Simulation summary

At the LDA level, AlGa2PSb2 (space group I-4m2, #119) shows a B0 of 64 GPa. At the PBEsol level, YScAuAg intermetallic (space group F-43m, #216) shows a B0 of 94 GPa. At the PBEsol level, ordered Zr0.5Ti0.5Si (space group Amm2, #38) shows a B0 of 151 GPa. According to PBEsol, AgHg2InSe2S2 (space group Fmm2, #42) has a B0 of 57 GPa. According to rVV10, ordered Hf0.5Zr0.5SnSe2Te2 (space group C2/m, #12) has a B0 of 32 GPa. At the LDA level, AlB3P3As (space group Pm) shows a B0 of 134 GPa. According to PBEsol, YZr2Al6 intermetallic (space group P6/mmm, #191) has a B0 of 102 GPa. According to rVV10, Sc2Te2S (space group R-3m, #166) has a B0 of 34 GPa. At the PBEsol level, ordered SrLaAgSe2.5S0.5 (space group C2/m, #12) shows a B0 of 48 GPa. At the PBEsol level, Na4Ni3Pd3 (space group Cm) shows a B0 of 57 GPa. According to PET-MAD-S 1.6 (machine-learned potential), AgAu2Cu5 intermetallic (space group Cmmm, #65) has a B0 of 131 GPa. According to PBEsol, Ti3TaMoAl intermetallic (space group I4/mmm, #139) has a B0 of 146 GPa.